H/Ru(0001) (1 ML, fcc hollow), surface Ru atom (bonded to 4 H and 9 Ru; 0.1 Å above the adsorbate-free surface's top heavy atom) beside intact adsorbed O2, adsorbed at an areal density of 0.99/nm²
functional: r2SCAN ΔSCF on r2SCAN+rVV10 geometries
remark: at best metastable, as a reacted form is lower; a bond of the surface opens
binding energy of the Ru 3d5/2 photoemission line (zero at the Fermi level, calibrated using one measured line): 279.96 eV
Ru 3d5/2 binding energy shift relative to the substrate peak: -0.03 eV
initial-state term of ΔEB(Ru 3d5/2) relative to the substrate line: -0.15 eV
Ru 3d5/2 final-state shift vs. the substrate line: 0.12 eV